Simulation summary

r2SCAN shifted to the HSE06 gap gives Cs$_2$F$_6$Ru in I4/mmm a computed absorption onset relative to the band gap of 1.59 eV, an absorption threshold for vertical transitions at α = 10 μm⁻¹ of 6.38 eV, a 589 nm absorption coefficient due to k-conserving transitions of 0.00 per μm and an ideal solar conversion efficiency of a 0.5 micron thick PV cell without phonon-assisted absorption of 0.5 %.

r2SCAN+rVV10 predicts that K2HfBr2Cl4 in C2/m has a computed minimum vertical gap between the valence and conduction bands of 4.22 eV and a computed band gap with SOC of 4.03 eV.